Computed values

monoclinic gallium(III) oxide, Li_Ga-Ca_Ga associate, charge -2, spin 1/2, on the Ga site with 4 O at a mean 1.84 Å and the Ga site with 6 O at a mean 2.00 Å, about C1 symmetry, nucleus: Ga with 4 O at 1.78 to 1.89 Å, 3.01 Å from the atom with the most spin
functional: PBEsol on HSE06 geometries
net spin within the atom's Voronoi cell: -0.001 electrons